Calculations on a Ti interstitial defect in α-gallium mononitride (charge +2, spin 1, about C3v symmetry, nucleus: Ga with 4 N at 1.90 to 2.03 Å and 1 Ti at 2.65 Å, 2.65 Å from the atom with the most spin, mean of 3 alike) with PBEsol on HSE06 geometries (remark: the sign means little, as η is near 1) yield a nuclear quadrupole coupling constant (NQCC) of gallium-69 of 27.7 MHz.
With r²SCAN+rVV10, we obtain for the reaction [C4H4N]* + Ru(tmm)(CO)3 → [C4H4N]Ru(tmm)(CO)2* + CO (Ru(tmm)(CO)3 = tricarbonyl(trimethylenemethane)ruthenium) at a full inhibitor layer of pyrrole (bound by pyrrole → C4H4N* + ½ H2; 3.9 per nm²), less one molecule per cell, on bare (100) face of TiN (lateral cell area: 1.78 nm²) (remark: not checked against measurements; an unconfirmed saddle) an apparent activation energy relative to the separated reactants of 0.49 eV and an E_a from the adsorbed state of 1.66 eV.
With B2GP-PLYP-D3(BJ)//ωB97X-D3(BJ), we obtain for the gas-phase dissociative ionization e⁻ + AlCl2(OMe) → AlCl(OMe)⁺ + Cl + 2 e⁻ (remark: not checked against measurements) a thermodynamic threshold energy at 0 K of 12.24 eV.
With PBE0-D3(BJ), we obtain for the gas-phase reaction MoO2HBr → MoO2 + HBr a magnitude of the imaginary vibrational frequency at the first-order saddle point of 541 cm^-1, a d(Mo-H) of the breaking bond in the transition state of 2.647 angstrom, a d(Mo-Br) of the breaking bond in the transition state of 2.669 angstrom and a TS Br-H bond distance (bond being made) of 1.453 angstrom.